First-principles data

Li17Al17As4Se8S20 in P-42m by DFT (r2SCAN) -> volume per atom 20.6 Å3/atom
orthorhombic In6IrRh in Cmmm by DFT (r2SCAN) -> density 9.14 g/cc, E_compound − E_competing phases 0 meV atom⁻¹, energy of cohesion 3.70 eV per atom, electronic DOS g(E_F) 0.20 per eV per atom
monoclinic Pb4TlCs3O6 in P2_1/m by hybrid DFT (HSE06) -> volume per atom 28.3 Å3/atom
Th4RhSn4 in P-43m by DFT (r2SCAN) -> modulus of rigidity 26 GPa, Young modulus 71 GPa